DFT results

PBEsol+DMFT gives SrV$_2$O$_5$ [P2$_1$/m] a largest lasting moment of a d shell in the paramagnet of 0.992 μB and a largest instantaneous moment of a d shell of 1.579 μB.
r2SCAN+rVV10 gives TaNi$_4$Ga (100) [C2/m] (t$_{film}$ = 8.5 Å) a surface energy of 2.27 J/m².